1. Y6GeSe3S2 (space group C2/m): r²SCAN imaginary dielectric function ε_2 (interband only) at 3 eV 4.7, imaginary dielectric function ε_2 (interband only) at 5 eV 5.8
2. hexagonal CoNiP: r²SCAN imaginary dielectric function ε_2 (interband only) at 3 eV 15, imaginary dielectric function ε_2 (interband only) at 5 eV 7.8
3. Ba2AgO2Cl2 (space group I4/mmm): r²SCAN imaginary dielectric function ε_2 (interband only) at 3 eV 0.34, imaginary dielectric function ε_2 (interband only) at 5 eV 0.55
4. La2Ni3CuP4 (space group P-4m2): r²SCAN imaginary dielectric function ε_2 (interband only) at 3 eV 13, imaginary dielectric function ε_2 (interband only) at 5 eV 10
5. LiNb2O5 (space group Cmcm): r²SCAN imaginary dielectric function ε_2 (interband only) at 0.5 eV 3.2, imaginary dielectric function ε_2 (interband only) at 0.75 eV 13, imaginary dielectric function ε_2 (interband only) at 1 eV 14, imaginary dielectric function ε_2 (interband only) at 1.25 eV 9.2, imaginary dielectric function ε_2 (interband only) at 1.5 eV 2.0, imaginary dielectric function ε_2 (interband only) at 2 eV 0.39
6. Ba3Sb2O7 (space group I4/mmm): r²SCAN imaginary dielectric function ε_2 (interband only) at 3 eV 0.19, imaginary dielectric function ε_2 (interband only) at 5 eV 2.2
7. Nb2Ni3Ru3 (space group Pmmm): r²SCAN imaginary dielectric function ε_2 (interband only) at 0.5 eV 79, imaginary dielectric function ε_2 (interband only) at 0.75 eV 50, imaginary dielectric function ε_2 (interband only) at 1 eV 43, imaginary dielectric function ε_2 (interband only) at 1.25 eV 48, imaginary dielectric function ε_2 (interband only) at 1.5 eV 54, imaginary dielectric function ε_2 (interband only) at 2 eV 45
8. Ca2Ru2Rh3B4 (space group Fmmm): r²SCAN imaginary dielectric function ε_2 (interband only) at 0.5 eV 58, imaginary dielectric function ε_2 (interband only) at 0.75 eV 32, imaginary dielectric function ε_2 (interband only) at 1 eV 21, imaginary dielectric function ε_2 (interband only) at 1.25 eV 19, imaginary dielectric function ε_2 (interband only) at 1.5 eV 21, imaginary dielectric function ε_2 (interband only) at 2 eV 14